DFT results

interstitial H near the Al2O3/GaN(0001) interface, z = 2.0 Å into the a-Al2O3 from interface 2, GaN N face (000-1) against amorphous Al2O3, coordination 1 O (q = +1) and 2 Al (q = -1) by r²SCAN (remark: one site in one model; one charge is only metastable; the same calculation in HSE06 missed its lab check) → transition level above valence band of GaN (+1/0) 3.36 eV
V_O near the interfaces of SiO2 on polar-terminated GaN, amorphous SiO2 on GaN(0001) (Ga face), interface no. 1, 3.6 Å from the interface into the SiO2, site with 2 Si nearest neighbours by HISS (remark: one site in one model; a metastable level in HSE06; a nearby site is lower; a lower state of another sort isn't counted; the same calculation in HSE06 missed its lab check) → transition level above valence band of GaN (+1/0) 2.92 eV